Calculated properties

| crystal | system | functional | H–Si bond length to the surface before the recoil [Å] | Bader effective charge of the struck hydrogen atom before momentum transfer [e] |
|---|---|---|---|---|
| H/Si(110) (initially one H atop each surface Si) with 4.8 × 10¹⁴ cm⁻² of added HF | recoil ejection of H from the surface, outward normal impulse on the hydrogen atom, bound to 1 surface silicon atom and recessed 0.05 Å from the highest atom, 1.25 nm² simulation cell at 0 K | DFT (r2SCAN) | 1.48 | -0.61 |